First-principles data

When a freestanding HfO2 membrane with (011) faces and 16 cation layers, derived from the polar oIII polymorph (Pca2_1) (polar axis c, bare, faces named by its polarization as cut) is calculated with r2SCAN+rVV10 (remark: not checked against measurements; the film left that phase as it relaxed, and what it became depends on the search; the phase may yet survive in DFT; a lower form may have been missed), the slab energy in excess of the bulk crystal divided by the total area of both surfaces is 2.114 J/m^2, the relative energy with the bulk monoclinic (P21/c) phase set to zero is 351.0 meV per cation and the E_vac(P+ face) − E_vac(P− face) is 0.00 eV.
When a free-standing (011) film of 3 cation layers cut from polar orthorhombic (Pca21) Hf0.5Zr0.5O2 (polar axis c, Hf and Zr in alternate planes, bare, faces named by its polarization as cut) is calculated with LDA on r2SCAN+rVV10 geometries (remark: not checked against measurements; the film left that phase as it relaxed, and what it became depends on the search), the slab energy in excess of the bulk crystal divided by the total area of both surfaces is 1.671 J/m^2, the relative energy with the bulk monoclinic (P21/c) phase set to zero is 1346.5 meV per cation and the E_vac(P+ face) − E_vac(P− face) is -1.31 eV.
When an unsupported (101) nanosheet comprising 3 cationic layers of orthorhombic Pbcn-ZrO2 (indexed on a 5.0 × 5.6 × 5.2 Å cell, bare) is calculated with r2SCAN+rVV10 (remark: not checked against measurements; the Pbcn crystal isn't quite a minimum; the film left that phase as it relaxed, and what it became depends on the search), the slab energy in excess of the bulk crystal divided by the total area of both surfaces is 1.437 J/m^2, the relative energy with the bulk monoclinic (P21/c) phase set to zero is 1355.2 meV per cation and the magnitude of the vacuum-level offset between the two faces is 0.06 eV.
We ran LDA on r2SCAN+rVV10 geometries on an unsupported (0001) nanosheet of 2 cation layers taken from the wurtzite polymorph of ZnO (P6_3mc) (bare, faces named by its polarization as cut) (remark: not checked against measurements; the film left that phase as it relaxed, and what it became depends on the search) and found that its slab energy in excess of the bulk crystal divided by the total area of both surfaces is 0.766 J/m^2, its energy above the bulk wurtzite phase (P63mc) is 432.0 meV per cation and its E_vac(P+ face) − E_vac(P− face) is -0.02 eV.